According to r²SCAN, Ta2MoIr3 in Pmc21, #26 has a density of states within about 0.4 eV of the Fermi level of 0.562 states/eV per atom and an energy of mixing from MoIr and TaIr in the Pmma structure of -26.19 meV/atom.

According to rev-vdW-DF2, mercury(I) sulfate in P2/c, #13 has a mean electron effective mass of 0.37 m_e.

At the r²SCAN level, W substituting for Ta in SrTa3O6 in R3m, #160 (1-in-15 replacement) shows a lattice constant a of 12.11 Å, a lattice constant c of 2.824 Å, a mean distance from the doped site to its 6 nearest neighbours of 2.120 Å and a change in volume per atom of -0.241 %.

At the vdW-DF-cx level, Y substituting for Mg (6-fold site) in Mg3Nb6O11 in P-3m1 (1 in 6) shows a calculated gap between filled and empty levels of 0.000 eV.